Simulation summary

DFT-HSE06 gives NaLi10Ca4NbSi4S20 (space group I222) a theoretical energy gap of 2.5 eV. r2SCAN+rVV10, against HSE06's band edges predicts that a substitutional Ga impurity at the Ge site (Ga_Ge) in triclinic Cu2Zn2Ge3I12 (space group P-1) has a donor ionization energy ΔED from the conduction band edge of 1.67 eV, an acceptor level above the VBM of 1.05 eV and a depth of the defect's deepest level from the nearer band edge of 1.05 eV. DFT-r2SCAN predicts that Ca15AgIn31GeO64 (space group R3m) has a magnetic moment of 0.0 μ_B/atom. DFT-HSE06 gives trigonal AlP (space group P-3m1) a theoretical energy gap of 1.4 eV. Experimentally, AlP (F-43m) has a band gap of 2.45 eV (300 K).